DFT results

DFT-PBE run on orthorhombic PdSn, biaxial ε∥ = +2%, (100) plane finished: mean density of states in a window of roughly ±0.2 eV centred on EF = 0.285 states/eV per atom